DFT results

SrSnO3 (C2221), Cl substituting for O (site 1 of 4), 1 in 24 by rVV10 => calculated widest gap near the Fermi level 1.526 eV, calculated gap between filled and empty levels 0.000 eV [lab value: undoped SrSnO3 (orthorhombic perovskite, Pnma): band gap 4.27 eV (indirect)]
LiNbO2 (P63/mmc), Na substituting for Li, 12.5% Na by RS-DDH => calculated widest gap near the Fermi level 2.352 eV, calculated gap between filled and empty levels 2.352 eV